* Sb3As (R-3m), ε_biax = +3% in the (0001) plane: DFT-HSE06 calculated band-gap energy 0.00 eV
* ZnCdGe2O6 (R3): HSE06+D3(BJ) calculated band-gap energy 3.40 eV
* W2Se3Te, nanosheet, biaxially strained in plane by +2%: DFT-HSE06 calculated band-gap energy 1.66 eV
* Fe5Co3B4 (iron cobalt boride) (Cm), -2.4% biaxial strain in (010), no Poisson relaxation: DFT (LDA) calculated band-gap energy 0.00 eV
* TiGeSi2O8 (Immm): DFT-HSE06 calculated band-gap energy 3.43 eV
* HgS (mercury sulfide) (P6_3mc), pressure: 12 GPa: RPBE calculated band-gap energy 0.00 eV; vs observed: HgS (α (cinnabar, hexagonal), P3121) at ambient pressure: band gap 2.0 eV
* TaTi4C5 (tantalum titanium carbide) (I4/mmm), ε_biax = -0.8% in the (100) plane: DFT-PBE calculated band-gap energy 0.00 eV
* GeS, sheet, on the lattice of GeSe: HSE06@PBE calculated band-gap energy 2.38 eV